Calculated properties

[r²SCAN] orthorhombic CuLaZr in Cmcm, No. 63: (ρλ)_max (worst transport axis) = 38.8 ×10⁻¹⁶ Ω m²
[r²SCAN] ScMgSn in Pnma: (ρλ)_max (worst transport axis) = 31.4 ×10⁻¹⁶ Ω m², degree of transport spin polarisation = 8 %
[r²SCAN] MoFeP in Pnma: (ρλ)_max (worst transport axis) = 45.9 ×10⁻¹⁶ Ω m²
[r²SCAN] rhombohedral Hf6InN in R-3, No. 148: (ρλ)_max (worst transport axis) = 22.1 ×10⁻¹⁶ Ω m²